Simulation summary

r2SCAN+rVV10 shifted to the HSE06 gap run on C14H9Cl2N3O3S in P-1 finished: static refractive index n(0) = 1.91, ion-clamped dielectric constant = 3.65, optical constant n at 589 nm = 2.02, double refraction at long wavelengths = 0.437, birefringence at a wavelength of 589 nm = 0.520, direct optical absorption onset E_onset at 1 μm⁻¹ = 2.55 eV